{"formula": "amorphous Ga₂O₃", "case": "Ga atom (bonded to 4 O; 3.37 Å from the defect) at an O vacancy (charge 0; the missing O was bonded to 3 Ga; nearest metals Ga at 1.4 Å, Ga at 1.7 Å, Ga at 2.5 Å, Ga at 3.3 Å and Ga at 3.4 Å)", "xc": "HSE06 on r2SCAN geometries", "remark": "such values missed their lab check; a learned potential made the glass", "quadrupole coupling C_Q of ⁷¹Ga [MHz]": 21.2}
{"formula": "amorphous Ga-Zn oxide (Ga:Zn = 2:1)", "case": "Ga atom (bonded to 5 O at 1.85 to 1.97 Å), defect-free, quenched sample 8", "xc": "HSE06 on r2SCAN geometries", "remark": "such values missed their lab check; a learned potential made the glass", "quadrupole coupling C_Q of ⁷¹Ga [MHz]": -12.0}